{"compound": "amorphous InGaZnO4 generated with a cooling rate of 3 K/ps", "system": "O atom (bonded to 1 In, 1 Ga and 1 Zn; to 1 In, 1 Ga and 2 Zn without the defect; 2.36 Å from the defect) at an O vacancy holding two H (charge 0; as two H on metals; the missing O was bonded to 1 In, 1 Ga and 2 Zn; nearest metals Ga at 1.9 Å, Zn at 2.2 Å, In at 2.4 Å, Zn at 2.5 Å and Ga at 3.5 Å)", "method": "DFT-r2SCAN", "remark": "not checked against measurements; a learned potential made the glass; with the core hole its sign may differ", "initial-state contribution to the O 1s binding energy shift from the average over O atoms in the defect-free film [eV]": -0.70, "O 1s binding energy shift in the initial-state approximation, relative to the same atom without the defect [eV]": 0.21}